Computed values

At the r2SCAN level, the (001) surface of Mo4NiPt3 [Pmmn] shows a WF of 5.19 eV. According to r2SCAN, YUO4 [#70] has a shear modulus of 86 GPa and a tensile modulus of 221 GPa.